{"formula": "HfCl3", "sg": "R-3", "xc": "LDA", "remark": "doubtful: it includes the strain energy of another functional's geometry", "E − E(P-31m) [meV per atom]": -0.17}